Computed values

compound & case & method & remark & quadrupole coupling C_Q of ¹¹⁵In [MHz] \\
\hline
amorphous InGaZnO4 with a low mass density of 4.75 g cm⁻³ & In atom (bonded to 4 O; to 5 O without the defect; 3.28 Å from the defect) at an O vacancy holding one H (charge -1; as H on metal; the missing O was bonded to 1 In, 1 Ga and 1 Zn; nearest metals Zn at 1.6 Å, Ga at 2.0 Å, In at 2.5 Å, Ga at 3.2 Å and Zn at 3.7 Å) & HSE06 on r2SCAN geometries & such values missed their lab check, which had only other elements; a learned potential made the glass; metals trap two of the electrons, and in HSE06 such forms are almost never as stable as charge +1 & -263 \\